compound & symmetry & system & functional & result \\
\hline
Cu3NiO5 & P-1, No. 2 & - & r2SCAN+U & calculated minimum direct band gap 0.29 eV \\
Y3ScO6 & Pm, No. 6 & - & hybrid DFT (HSE06) & calculated minimum direct band gap 5.39 eV; calculated E_g^SOC 5.38 eV \\
SrBi2 & P2_1/m, No. 11 & - & the learned potential PET-MAD, at its own relaxed structure and not DFT's & mean atomic volume of the MLFF-optimized structure 34.46 Å³/atom; MLIP formation energy (MLIP-relaxed structures) -0.728 eV per atom; ML-potential decomposition energy (negative if stable, all structures relaxed with the same potential) -14 meV atom⁻¹ \\
CrNb12O10 & I4mm, No. 107 & - & DFT (r2SCAN) & mean atomic volume 13 Å³/atom \\
YScO3 & P6_3cm, No. 185 & - & DFT (r2SCAN) & bulk modulus B 162 GPa \\
MnFe4C3 & Cmcm, No. 63 & double counting: fixed, bands: pbesol, kelvin: 600 & PBEsol+DMFT at 600 K with a fixed double counting, paramagnetic & DMFT gap in the paramagnetic phase 0.0 eV; DMFT mass enhancement 1/Z 2.89; linear specific-heat coefficient γ (DMFT, per f.u.) 112.6 mJ/(mol K²); maximum persistent local magnetic moment along one axis in the paramagnetic state (DMFT) 1.35 μ_B; max. local √⟨m_z²⟩ (DMFT) 2.13 μ_B \\
V3Mn4Ga & R3, No. 146 & - & PBEsol+DMFT at 600 K with a fixed double counting & share of the density of states projected onto magnetic ions at the poorer gap edge in dynamical mean-field theory (0 if there is no gap or a wide band sets it) 0.00 % \\
NiOsO3(OH) & Pm, No. 6 & - & r2SCAN+U & heat of formation -1.2 eV per atom \\